{"formula": "SrDy2CuO5", "sg": "Pnma", "xc": "r²SCAN+U", "remark": "4f levels left out", "energy above the convex hull [meV/atom]": 23, "density [g/cm^3]": 7.76, "μ_net without 4f moments [μB per formula unit]": 0.00}